amorphous InGaZnO4 (cooled at 270 K/ps), O atom (bonded to 3 In and 1 Zn; to 4 In and 1 Zn without the defect; 3.03 Å from the defect) at an O vacancy holding one H (charge -1; as H on metal; the missing O was bonded to 1 In and 3 Zn; nearest metals In at 1.6 Å, In at 1.8 Å, Zn at 2.0 Å, Zn at 3.6 Å and In at 3.9 Å) by LAK on r²SCAN geometries (remark: such values missed their lab check; a learned potential made the glass; metals trap two of the electrons, and in HSE06 such forms are almost never as stable as charge +1; includes a lasting rearrangement of the glass) -> ¹⁷O quadrupole coupling C_Q (eQV_zz/h) 3.68 MHz